DFT results

bare Cu(111), ordered monolayer of the thiol C12H10S (R-SH → RS* + ½ H2, R = biphenyl-4-yl), 4.55 molecules per nm², 2 per cell / optB88-vdW on rev-vdW-DF2 geometries (remark: not checked against measurements; noisy by about 0.05 eV) / Φ_bare 5.06 eV